Calculations on Pt₂Ga₂Al (P-3m1, #164) (keeping the Ni₂Ga₂Al lattice) with PBEsol yield a (ρλ)_c of 19.68 10⁻¹⁶ Ω m². Calculations on YPdAu₄ (R3m, #160) with r2SCAN yield a (ρλ)_c of 19.94 10⁻¹⁶ Ω m². With r2SCAN, we obtain for BaZn₂PtAu (I4mm, #107) a (ρλ)_c of 15.56 10⁻¹⁶ Ω m². Calculations on ScTi₄Cu (P4/mmm, #123) with r2SCAN yield a (ρλ)_c of 24.14 10⁻¹⁶ Ω m². With r2SCAN, we obtain for Rh₂CuInB (P4/mmm, #123) a (ρλ)_c of 10.39 10⁻¹⁶ Ω m². With PBEsol, we obtain for Hf3C2 (R-3m) a (ρλ)_c of 28.41 10⁻¹⁶ Ω m². With r2SCAN, we obtain for ZrVSi (P4/nmm, #129) a (ρλ)_c of 32.48 10⁻¹⁶ Ω m². With r2SCAN, we obtain for KSnO3 (P4mm) a (ρλ)_c of 179.5 10⁻¹⁶ Ω m². Calculations on SrLaRu₂Sn₂ (P4mm, #99) with r2SCAN yield a (ρλ)_c of 32.04 10⁻¹⁶ Ω m². With r2SCAN+rVV10, we obtain for hexagonal close-packed Rh (pressurized to 12 GPa) a (ρλ)_c of 2.616 10⁻¹⁶ Ω m². Calculations on rutile IrO₂ (+3% strain applied along the [001] axis) with r2SCAN yield a (ρλ)_c of 15.34 10⁻¹⁶ Ω m², an E_strain of 15.85 meV atom⁻¹ and a uniaxial stress σ (positive in tension) of 16.16 GPa. Calculations on HfIrRh2 (P4/mmm) with r2SCAN yield a (ρλ)_c of 6.859 10⁻¹⁶ Ω m².